TaV5Rh2 in P-4m2 by PBEsol → density of states within about 0.4 eV of the Fermi energy 0.982 states/eV per atom